According to TASK, an O vacancy with 2 N in place of 2 O beside it near the interface of orthorhombic Hf0.5Zr0.5O2(100) on amorphous SiO2 (0.3 Å into the orthorhombic Hf0.5Zr0.5O2 from interface 1) (remark: one site in one model; a metastable level in HSE06; the same calculation in HSE06 missed its lab check) has a transition level above valence band of orthorhombic Hf0.5Zr0.5O2 (-1/-2) of 3.38 eV.